DFT results

At the r²SCAN+U level, rubidium calcium neptunium chloride (RbCaNpCl6) (P-31c, trigonal) shows a sizes of spin moments (with spin-orbit coupling, Np) of 3.57 μB and a net spin moment (with spin-orbit coupling) of 3.88 μB per formula unit. At the DFT-r2SCAN level, francium aluminum fluoride (FrAl2F7) (P2/m, monoclinic) shows an electrons per atom (filled shells, Al 3p) of 0.5, a band centre from the valence band top (filled shells, Al 3p) of -3.80 eV, an electrons per atom (filled shells, F 2p) of 5.7 and a band centre from the valence band top (filled shells, F 2p) of -2.21 eV.